## amorphous InGaZnO4 of low density (5.24 g/cm³), O atom (bonded to 3 Ga at 1.83 to 1.95 Å), defect-free, quenched sample 1
r2SCAN with semicore states results
remark: such values missed their lab check; a learned potential made the glass
quadrupole coupling C_Q of ¹⁷O: 4.21 MHz